Simulation summary

Q: What does ωB97X-D3(BJ) give for gaseous TaCl(OH)⁺ (triplet, cation of: chloro(hydroxo)tantalum)?
A: The distance between Ta and Cl is 2.217 Å, the distance between Ta and O is 1.809 Å and the chlorine–tantalum–oxygen angle is 126 °.

Task: estimate the B3LYP-D4/C-PCM with no outer waters result for the monocation [FeF(OH)(H$_{2}$O)$_{4}$]⁺ in water solution (geometry: octahedral, multiplicity: 6).
Answer: Fe-F distance 1.859 Å, bond length R(Fe–OH) 1.854 Å, distance from Fe to the nearest coordinated water oxygen 2.125 Å and d$_{max}$(Fe–OH2) 2.181 Å

Q: What does DFT (r2SCAN) give for an O atom (bonded to 1 In, 2 Ga and 1 Zn; 2.86 Å from the defect) at interstitial H (charge -1; as H on metal; nearest metals In at 1.8 Å, Zn at 2.7 Å, Zn at 2.7 Å, Ga at 2.9 Å and Ga at 3.3 Å) in amorphous InGaZnO4 of low density (5.24 g/cm³) (remark: not checked against measurements; a learned potential made the glass; usually not the lowest form at this charge; without the cell's charged background, about 0.2 eV higher per unit of positive charge; with the core hole its sign may differ)?
A: The initial-state oxygen 1s core-electron binding energy minus its mean value in the film without defects is 0.56 eV and the O 1s binding energy shift without final-state effects, relative to the same atom in the absence of the defect is -0.45 eV.

Q: What does ωB97M-V//ωB97X-D3(BJ) give for the gas-phase ion-pair formation e⁻ + Hf(SiMe3)(OMe)3 → Hf(SiMe3)(OMe)2⁺ + OCH3⁻ + e⁻ (remark: not checked against measurements)?
A: The thermochemical threshold at 0 K is 9.64 eV.

Task: estimate the optB88-vdW//r²SCAN+rVV10 result for the reaction MoOF4 → MoOF3* + F* (with one of the surface's OH pulled off it and onto the Mo) on a-Al$_{2}$O$_{3}$ slab with 7.2 surface OH per nm² (surface cell area 1.11 nm²) (remark: not checked against measurements; one patch of a glass that a learned potential made; the slab has a lower form).
Answer: adsorbed-product state energy with respect to the isolated reactants -2.06 eV

Q: What does ωB97M-V//r²SCAN+rVV10 give for bis(2,4-dimethylpentadienyl)ruthenium adsorbed on a-Si$_{3}$N$_{4}$ slab terminated by NH$_{2}$ (4.3 nm⁻²) and NH (4.3 nm⁻²) (surface cell area 1.16 nm²) (remark: not checked against measurements; one patch of a glass that a learned potential made; the slab has a lower form)?
A: The E$_{ads}$ of the molecule (negative = bound) is -1.03 eV.

Task: estimate the r²SCAN ΔSCF on r²SCAN+rVV10 geometries result for a surface Hf atom (bonded to 6 O, and to O of the adsorbate; 1.6 Å below the adsorbate-free surface's top heavy atom; one of 3 alike) beside intact adsorbed Mo(CO)6 on hydroxylated monoclinic HfO$_{2}$($\bar{1}$11) surface (2.3 terminal OH/nm², 2.3 bridging OH/nm²) (adsorbed at an areal density of 0.76/nm²) (remark: its lab check passed, but had no case like this; its calibration, in a metal, may not carry over; a bond of the surface opens; less sure for a transition metal in a compound).
Answer: Hf 4f7/2 XPS binding energy referred to the vacuum level of the surface before adsorption and calibrated to a single measured peak 21.41 eV

Q: What does ωB97M-V//r²SCAN+rVV10 give for H$_{2}$O-adsorbed hydroxylated bixbyite Y$_{2}$O$_{3}$ (111) surface, 3.1 bridging OH groups/nm² (coverage 0.52 per nm², reacted: split into OH (on Y) and H (on O), 1 O-H bond opened) (remark: not checked against measurements; other products may be lower)?
A: The reactive adsorption energy from the gas (negative if exothermic) is -1.11 eV.